First-principles data

reaction Ir(CH3C(O)CHC(CH2)O)(acac)* → Ir(acac)* + CH3C(O)CHC(CH2)O* on Al/Ir-terminated IrAl(110), acac: acetylacetonate / rev-vdW-DF2 (remark: this method missed its lab check; the barrier may be far too high, as the path may not begin at the reactant's lowest pose; DFT didn't follow the whole path) / activation barrier from the adsorbed reactant 1.62 eV
reaction Mo(CH2CHCH2)Cp(CO)2* → Mo(CH2CHCH)Cp(CO)2* + H* on Mo(110) precovered with 1.1 (Cp) per nm², lateral cell area: 1.75 nm² / optB88-vdW//rev-vdW-DF2 (remark: the same calculation in rev-vdW-DF2 missed its lab check on clean surfaces' barriers; it may split as it lands) / activation barrier from the adsorbed reactant 0.64 eV
the reaction AlCl3F* → AlCl3* + F* on Al-terminated RuAl(100) / rev-vdW-DF2 (remark: this method missed its lab check) / activation barrier from the adsorbed reactant 0.67 eV
reaction Ir(acac)(CO)* → Ir(acac)* + CO* on Si-terminated IrSi(011) (axes b < a < c), acac: acetylacetonate / r²SCAN+rVV10//rev-vdW-DF2 (remark: the same calculation in rev-vdW-DF2 missed its lab check; the barrier may be far too high, as the path may not begin at the reactant's lowest pose) / activation barrier from the adsorbed reactant 2.20 eV
dissociation of Ta(NH2)I4* into Ta(NH)I4* and H* on N-terminated ε-TaN(10-11) / RPBE//rev-vdW-DF2 (remark: the barrier may be far too high, as the path may not begin at the reactant's lowest pose) / activation barrier from the adsorbed reactant 1.12 eV
surface reaction SiClN(CH3)2(a) → N(CH3)2(a) + SiCl(a) over Ni-terminated Ni2Si(100) (δ phase, axes b < a < c) / r²SCAN+rVV10//rev-vdW-DF2 (remark: the same calculation in rev-vdW-DF2 missed its lab check) / activation barrier from the adsorbed reactant 1.14 eV
dissociation of adsorbed CH3C(CH3)N into adsorbed CH3C(CH2)N and H on Co(0001) / optB88-vdW//rev-vdW-DF2 (remark: the same calculation in rev-vdW-DF2 missed its lab check) / activation barrier from the adsorbed reactant 0.95 eV
Al(CH3)2ClI* → Al(CH3)2Cl* + I* on the Al-terminated Al3Ta(110) surface / optB88-vdW//rev-vdW-DF2 (remark: the same calculation in rev-vdW-DF2 missed its lab check; an earlier saddle may be higher; only an estimate, as no saddle converged) / activation barrier from the adsorbed reactant 0.12 eV
*CH3CHCH2N(CH3)CH3 → *CH3CHCHN(CH3)CH3 + *H on theta-CuAl2(001) (Al-terminated) / RPBE//rev-vdW-DF2 / activation barrier from the adsorbed reactant 1.15 eV
dissociation of adsorbed CH3C(CH2)(CH3)NH2 into adsorbed CH3C(CH)(CH3)NH2 and H on Ru(0001) / optB88-vdW//rev-vdW-DF2 (remark: the same calculation in rev-vdW-DF2 missed its lab check) / activation barrier from the adsorbed reactant 0.38 eV
the reaction Me-amd* → CH3NC(CH3)NCH2* + H* on Co/Si-terminated CoSi(100), Me-amd: N,N'-dimethylacetamidinate / optB88-vdW//rev-vdW-DF2 (remark: the same calculation in rev-vdW-DF2 missed its lab check) / activation barrier from the adsorbed reactant 0.80 eV
the reaction SiCl3I* → SiCl3* + I* on Si-terminated C54-TiSi2(111) / rev-vdW-DF2 (remark: this method missed its lab check) / activation barrier from the adsorbed reactant 0.22 eV / energy of the transition state relative to the gas-phase reactant -0.25 eV
the reaction Ti(CH3CH(CH3)O)2(NH3)* → Ti(CH3CH(CH3)OH)(CH3CH(CH3)O)(NH2)* on N/Ti-terminated TiN(100) / optB88-vdW//rev-vdW-DF2 (remark: the same calculation in rev-vdW-DF2 missed its lab check) / activation barrier from the adsorbed reactant 1.10 eV
the reaction Mo((CH3)3CN)2(N(CH3)2)2* → Mo((CH3)3CN)2(CH3NCH2)(N(CH3)2)* + H* on Mo/N-terminated β-Mo2N(001) / rev-vdW-DF2 (remark: this method missed its lab check; the program warned about an electronic state) / activation barrier from the adsorbed reactant 0.81 eV / energy of the transition state relative to the gas-phase reactant -4.65 eV
the reaction CHNH2* → CNH2* + H* on Al/Co-terminated CoAl(110) / optB88-vdW//rev-vdW-DF2 (remark: the same calculation in rev-vdW-DF2 missed its lab check; the saddle is mainly another motion than the bond's breaking) / activation barrier from the adsorbed reactant 0.19 eV
reaction Ni(iPr-amd)2* → Ni(CH3CH(CH3)NC(CH3)NC(CH3)CH3)(iPr-amd)* + H* on Al/Ni-terminated NiAl(110) precovered with 0.6 iPr-amd per nm², 1.64 nm² cell, iPr-amd: N,N'-diisopropylacetamidinate / rev-vdW-DF2 (remark: this method missed its lab check on clean surfaces' barriers) / activation barrier from the adsorbed reactant 1.13 eV / energy of the transition state relative to the gas-phase reactant 0.03 eV
the reaction CH2OH* → CH2* + OH* on Al/Sc-terminated Al3Sc(111) / rev-vdW-DF2 (remark: this method missed its lab check) / activation barrier from the adsorbed reactant 0.54 eV
splitting of CCHCC* into co-products CHC* and C2* on the (110) face of tungsten / rev-vdW-DF2 (remark: this method missed its lab check) / activation barrier from the adsorbed reactant 0.26 eV
SiH3CH3* ⟶ SiH2CH3* + H* at the Si-terminated (011) facet of RhSi (MnP structure type, lattice constants b < a < c) / RPBE//rev-vdW-DF2 (remark: the reactant is unbound in this method, so this means little) / activation barrier from the adsorbed reactant 0.03 eV
CO2(ads) → CO(ads) + O(ads) on Ir(111) at an O precoverage of 5.8 nm⁻², lateral cell area: 1.03 nm² / rev-vdW-DF2 (remark: this method missed its lab check on clean surfaces' barriers; the barrier may be too high, as the path starts above the reactants' lowest state) / activation barrier from the adsorbed reactant 0.90 eV / reverse activation barrier from the separately adsorbed products 1.15 eV / energy of the transition state relative to the gas-phase reactant 0.65 eV / energy of the transition state less that on the clean surface, both relative to the gas 0.34 eV
the reaction CH* → C* + H* on Rh(211) / optB88-vdW//rev-vdW-DF2 (remark: the same calculation in rev-vdW-DF2 missed its lab check) / activation barrier from the adsorbed reactant 0.81 eV
SiCl2CH3* → CH3* + SiCl2* on Si-terminated NbSi2(10-12) / RPBE//rev-vdW-DF2 / activation barrier from the adsorbed reactant 1.11 eV
reaction Al(Me-amd)* → Al* + Me-amd* on Ni(111), Me-amd: N,N'-dimethylacetamidinate / r²SCAN+rVV10//rev-vdW-DF2 (remark: the same calculation in rev-vdW-DF2 missed its lab check; DFT didn't follow the whole path) / activation barrier from the adsorbed reactant 0.96 eV
reaction acac* → CH3C(O)CHC(CH2)O* + H* on Si-terminated PtSi(011) (axes b < a < c), acac: acetylacetonate / r²SCAN+rVV10//rev-vdW-DF2 (remark: the same calculation in rev-vdW-DF2 missed its lab check) / activation barrier from the adsorbed reactant 0.37 eV
the reaction SiH3F* → SiH2F* + H* on Si-terminated tetragonal MoSi2(112) / rev-vdW-DF2 (remark: this method missed its lab check) / activation barrier from the adsorbed reactant 0.30 eV / energy of the transition state relative to the gas-phase reactant 0.02 eV
reaction CH3CH* → CH3* + CH* on Ru/Si-terminated CsCl-type RuSi(110) / RPBE//rev-vdW-DF2 / activation barrier from the adsorbed reactant 1.21 eV
the reaction Al(C2H5)F* → AlF* + C2H5* on Al/Rh-terminated RhAl(110) / r²SCAN+rVV10//rev-vdW-DF2 (remark: the same calculation in rev-vdW-DF2 missed its lab check) / activation barrier from the adsorbed reactant 0.56 eV
loss of one H atom from adsorbed CHCHCCH to the Co/Si-terminated CoSi2(110) surface, leaving CHCHCC* and H* / optB88-vdW//rev-vdW-DF2 (remark: the same calculation in rev-vdW-DF2 missed its lab check) / activation barrier from the adsorbed reactant 1.81 eV
CH3CCH2* ⟶ CH3CCH* + H* at the Al-terminated (110) facet of γ-phase TiAl / optB88-vdW//rev-vdW-DF2 (remark: the same calculation in rev-vdW-DF2 missed its lab check) / activation barrier from the adsorbed reactant 0.31 eV
CHNH* → CH* + NH* on Si-terminated NiSi2(111) / optB88-vdW//rev-vdW-DF2 (remark: the same calculation in rev-vdW-DF2 missed its lab check; the surface itself rearranges) / activation barrier from the adsorbed reactant 1.76 eV